DFT results

In2GaAl3N6 (P3m1) by DFT-LDA → modulus of rigidity (Hill average) 152.6 GPa, Young's modulus E in the Hill approximation 377.3 GPa, elastic stiffness coefficient c11 465.9 GPa, elastic stiffness coefficient c12 143.5 GPa, elastic stiffness coefficient c13 97.89 GPa
Al3V3N8 (No. 174), -0.8% axial strain in the [1-100] direction by MACE-MPA-0 (machine-learned potential) → strain energy per atom 0.216 meV per atom, axial stress under uniaxial loading (tensile positive) -0.659 GPa
Ni5AuZn6 (No. 47), +1% [100] uniaxial strain, lateral dimensions fixed by PET-OMat-S (machine-learned potential) → strain energy per atom 0.652 meV per atom, axial stress under uniaxial loading (tensile positive) 1.635 GPa
TiTaNbCo9 (P4mm), +3% biaxial strain in the (110) plane by DFT-LDA → electronic density of states near the Fermi level (within about 0.4 eV) 1.246 states/eV per atom
CuAu-ordered GaP0.5As0.5 by r2SCAN+D3(BJ) → cell volume per atom 21.2 Å3/atom
TiGeS3Se (No. 156) by PBE+D3(BJ) → heat of formation -0.82 eV per atom
Pb6SSe2Te3 (No. 5), +0.8% (100) biaxial strain by SevenNet-l3i5 (machine-learned potential) → cell volume per atom 32.4 Å3/atom
ordered NiS0.5Se0.5 (No. 187) by GGA-PBEsol → elastic stiffness coefficient c33 211.9 GPa, elastic stiffness coefficient c44 3.64 GPa
CoZrH3 (Cmcm) by DFT-LDA (remark: doubtful) → cell volume per atom 7.4 Å3/atom
molybdenum disulfide, 2D form, using the MoSe2 cell parameters by PBE0@PBE → electron affinity (EA) 4.17 eV
MgCdSnGeO6 (R3), -1.5% biaxial strain in the (0001) plane by r²SCAN → lattice parameter along the a axis 5.168 Å, c lattice constant 13.96 Å, density 6.539 g cm⁻³, average nearest-neighbor distance ⟨dNN⟩ 1.955 Å, minimum first-shell distance around O 1.879 Å, longest O bond length in the first coordination shell 2.030 Å
ZrSiS4 (R-3m) by MACE-MPA-0 (machine-learned potential) (remark: doubtful: it relaxed to a cell whose proportions differ from the given one's by over 8%) → cell volume per atom 18.2 Å3/atom